With ωB97X-D3(BJ), we obtain for the pre-reaction complex of the gas-phase protolysis AlH(CH₃)Cl + HCl → AlHCl₂ + CH₄ (in the singlet electronic state) a Al-C distance (bond that the reaction breaks) of 1.94 Å, a Al-C Mayer bond order (bond that the reaction breaks) of 1.09, a H-Cl distance (bond that the reaction breaks) of 1.29 Å, a H-Cl Mayer bond order (bond that the reaction breaks) of 0.93, a Al-Cl distance (bond that the reaction forms) of 2.62 Å and a Al-Cl Mayer bond order (bond that the reaction forms) of 0.31.